Formula, Symmetry, Case, Method, Result
Ag2CuPS4, Ama2, -, DFT-HSE06, volume 20.2 A^3/atom
FeSCl7, P1, -, PET-OMat-S+D3(BJ) (machine-learned potential), lowest q = 0 optical phonon frequency ν_opt (minus sign if imaginary) 35.08 cm⁻¹
Ti5Ni3Pd3Al, Imm2, at 6 GPa, DFT-r2SCAN, cell parameter a 4.082 angstrom; b-axis length 12.00 angstrom; unit-cell parameter c 6.739 angstrom; density 7.662 g/cc; average distance from each atom to its closest neighbor 2.554 angstrom; shortest Al nearest-neighbour distance 2.496 angstrom
AgNi3In, P-1, -, PET-OMat-S (machine-learned potential), lowest q = 0 optical phonon frequency ν_opt (minus sign if imaginary) 77.59 cm⁻¹